Simulation summary

RPBE ΔSCF on r²SCAN+rVV10 geometries gives a surface Ru atom (bonded to 9 Ru, and to Cl and Ti of the adsorbate; 0.1 Å above the adsorbate-free surface's top heavy atom) beside the adsorbed product of the step TiCl2* → TiCl* + Cl* (earlier: TiCl4 dissociates at its bond to Cl, then the fragment gives Cl to the face) on bare Ru(0001) surface (coverage 0.99 per nm²) (remark: its lab check passed, but had no case like this; the product may have lower forms) an EB(Ru 3d5/2) (EF = 0, calibrated to one experimental line) of 279.75 eV and a Ru 3d5/2 CLS relative to the substrate component of -0.24 eV.